crystal; space group; case; theory; remark; highest-frequency Γ mode without LO–TO splitting [cm^-1]
CeScSi; I4/mmm; -1% biaxial strain in the (001) plane; PBEsol; without LO-TO splitting; 280
Li2InGaSe4; I-4; +3% uniaxial strain along [001]; PBEsol; without LO-TO splitting; 362
CuZn2Si; Pmm2; -; PBEsol; without LO-TO splitting; 228
foordite tin niobate; -; -1.2% uniaxial strain along [100]; PBEsol; without LO-TO splitting; 878